Calculations on a C atom (in C4H11O2Si; bonded to 3 H and C) of the adsorbed product of the step O-Si(nPr)(OMe)2* + H2O → O-Si(nPr)(OH)(OMe)* + MeOH (earlier: Si(nPr)(OMe)3 binds at O-H and loses OMe as MeOH) on hydroxylated α-cristobalite SiO2(101) (single silanols, 4.9 OH/nm²) (adsorbate coverage of 0.61 per nm²) with r²SCAN+rVV10 (remark: the product may have lower forms) yield a d_C-H of 1.09 angstrom, an interatomic distance between bonded C atoms of 1.52 angstrom and a vertical distance above the highest heavy atom of the adsorbate-free surface of 1.4 angstrom.